We ran r2SCAN+rVV10 on Ge(111), with one H on each top Ge atom, after replacing 7.2 H per nm² by F (1.25 nm² cell) (remark: from a provisional projection) and found that its mean ICOHP of the intact back bonds to Ge before the modification (surface Ge bonded to 1 F of the added atoms) is -5.29 eV and its mean ICOHP of the intact back bonds to Ge after the modification (surface Ge bonded to 1 F of the added atoms) is -5.45 eV.